DFT results

crystal & symmetry & system & method & remark & result \\
\hline
Si2N2O & Cmc21 & vacancy of N, charge -2, spin 1/2, about C1 symmetry, nucleus: Si with 1 O at 1.64 Å and 3 N at 1.68 to 1.75 Å, 3.24 Å from the atom with the most spin & DD-PBE0 on HSE06 geometries & the isotropic part lacks core polarization & isotropic ²⁹Si hyperfine parameter A$_{iso}$ -59.2 MHz; anisotropic HF interaction constant b for ²⁹Si (defined by A∥ = a + 2b) -2.91 MHz \\
thermally activated ALD of Ru on ruthenium (0001) with a Ru(η⁶-p-cymene)(η⁴-TMM) half-cycle followed by the N$_2$H$_4$ half-cycle & - & doses: 10 Pa for 2 s then 100 Pa for 10 s, with 5 s purges, cymene: p-cymene, tmm: trimethylenemethane & a mean-field microkinetic model on optB88-vdW//rev-vdW-DF2 (worse than guessing on published processes) & this model missed its lab check; the model has no sink for the precursor's carbon, so any that stays limits growth; self-limited growth, with solid C favoured & net Ru deposition per ALD cycle at 300 °C 0.48 atoms/nm² \\
gaseous Ru(PH3) & - & name: (phosphine)ruthenium & ωB97M-V without VV10//ωB97X-D3(BJ) & a species has a lower, rearranged form & molecular dipole moment 0.65 D \\
gas-phase electron-impact dissociative ionization e + GeHI$_3$ → GeHI$_2$⁺ + I + 2e & - & - & CCSD(T)//ωB97X-D3(BJ) & not checked against measurements & thermochemical threshold at 0 K 10.05 eV \\
molecular O$_2$ trapped interstitially in an amorphous In/Ga/Zn oxide, In:Ga:Zn = 2:1:3 & - & at a site beside a void where it rests at charge 0 as a triplet O2 molecule, with O bonded to Zn at 2.29 Å, and O bonded to In at 2.55 Å & r2SCAN & a learned potential made the glass; not checked against measurements, and a related check on crystals missed; one site in one model; includes a lasting rearrangement of the glass & U_eff -0.04 eV \\
the aqueous equilibrium [Fe(H2O)6]³⁺ + C2H8N2 ⇌ [Fe(C2H9N2)(OH)(H2O)4]³⁺ + H2O & - & ligand, in any protonation state: ethylenediamine & ωB97M-V/C-PCM//B3LYP-D4 with no outer waters & the same calculation in ωB97M-V/SMD missed its lab check & log stability constant (log₁₀ K) at 25 °C 25.7 \\
interstitial O$_2$ in low-density a-InGaZnO$_4$ (5.24 g/cm³) & - & E$_F$ = E$_{CBM}$, with respect to O$_2$(g) & r2SCAN & a learned potential made the glass; not checked against measurements, and a related check on crystals missed; without dispersion & standard deviation of the defect formation energy over void-adjacent sites (q = 0) 0.07 eV; standard deviation of the defect formation energy over void-adjacent sites (q = -1) 0.27 eV; standard deviation of the defect formation energy over void-adjacent sites (q = -2) 0.39 eV \\
a-HfO$_2$ with an OH site density of 6.7 sites/nm² & - & tetrakis(tert-butoxo)hafnium adsorbed on a full inhibitor layer of (dimethylamino)trimethylsilane (bound by SiMe3(NMe2) + H* → SiC3H9* + C2H7N; 2.5 per nm²), surface cell area 1.19 nm² & transition-state theory on rev-vdW-DF2//r²SCAN+rVV10 & not checked against measurements; crowded by its periodic images; one patch of a glass that a learned potential made; with estimated vibrations & lg(k$_{des}$/s⁻¹), molecular desorption, T = 150 °C 12.2 \\
gaseous [ZnMeCl]2 & - & - & PBE0-D3(BJ) & - & μ 0.01 D; highest occupied molecular orbital (HOMO) energy -7.71 eV; calculated HOMO-LUMO energy gap 6.91 eV; E$_{ZPE}$ 194.1 kJ mol⁻¹; standard entropy S° at 298 K 463 J/(mol K); harmonic frequency of the strongest IR band 265 cm-1 \\
bare W(110) surface & - & reaction CH3O3S* + H2 → MeSO3H + H* at a full inhibitor layer of methanesulfonic acid (bound by MeSO3H → CH3SO3* + ½ H2; 6.1 per nm²), surface cell area 1.48 nm² & r²SCAN+rVV10 & this method missed its lab check on layers' densities and losses & ΔE, separated reactants → adsorbed products 0.57 eV; overall reaction energy, separated reactants to separated products 1.38 eV; gaseous product desorption energy 0.80 eV \\
Al-substituted BaTiO$_3$ perovskite (2 Al replacing Ti, 1 O vacancy, 8-f.u. cell) & - & lowest arrangement found, stress-free, space group P4mm, pseudocubic axes a ≤ b ≤ c, single domain at 0 K and fixed strain & PBEsol & the same calculation in r2SCAN+rVV10 missed its lab check; the cell is polar, so this may be a frozen ferroelectric's response & dielectric constant along b between fields of ±1 MV/cm 95.5; b-axis polarization induced by an electric field of 1 MV/cm 8.36 μC/cm²; stored energy density at 1 MV/cm along the b axis 3.60 J/cm³ \\
SiO$_2$ (amorphous, 4.1 surface OH per nm²) & - & C atom (in C5H13O2Si; bonded to 3 H and O; one of 2 alike) of the adsorbed product of the step O-H* + Si(nPr)(OMe)3 → O-Si(nPr)(OMe)2* + MeOH, θ = 0.69 nm⁻² & r²SCAN ΔSCF on r²SCAN+rVV10 geometries & its lab check passed, but had no case like this; one small patch, and a learned potential made the glass; the surface is metastable, as it has a lower form; the product may have lower forms & C 1s core ionization energy (relative to the vacuum level of the surface with no adsorbate, calibrated using one experimental peak) 292.52 eV \\
the reaction C2H5* → CH3* + CH2* on Si-terminated C49-TiSi2(021) (axes a < c < b) & - & - & r²SCAN+rVV10//rev-vdW-DF2 & the same calculation in rev-vdW-DF2 missed its lab check & barrier height from the adsorbed reactant to the transition state 2.22 eV \\
the aqueous oxidation of the Si-H bond of Si(OSiH3)3-H (a cluster model of silicon's native oxide) by HOCl & - & 3 further explicit waters, etchant at 1 mol/L, multistep oxidation & LC-ωPBE-D3(BJ)/SMD//B3LYP-D4 & this method missed its lab check & G$_{rel}$ of the reactant complex (RC) at 25 °C, with the infinitely separated reactants set to zero 34.8 kJ mol⁻¹; ΔG(separated reactants → intermediate adduct) at 25 °C 76.2 kJ mol⁻¹; Gibbs energy of the second transition state relative to the separated reactants (H-O forms, Si-H breaks and O-Cl breaks, 25 °C) 139.7 kJ/mol; ΔG$_{PC}$ relative to isolated reactants (T = 25 °C) -360.2 kJ mol⁻¹ \\
chain-C6 adsorbed on Si-terminated MnP-type RhSi(011) (axes b < a < c) & - & chain-C6: a chain of bare carbon atoms & rev-vdW-DF2 & this method missed its lab check & formation energy w.r.t. CH$_4$(g) + H$_2$(g) 12.09 eV \\
SiH$_2$Cl$_2$* dissociation to SiH$_2$Cl* + Cl* at the (211) surface of rhodium & - & - & r²SCAN+rVV10//rev-vdW-DF2 & the same calculation in rev-vdW-DF2 missed its lab check; it probably has a faster way to split; the saddle is mainly another motion than the bond's breaking; the slab's lower magnetic state isn't used; further bonds break past the saddle & barrier height from the adsorbed reactant to the transition state 0.03 eV; E$_{TS}$ relative to the gas-phase reactant -1.08 eV \\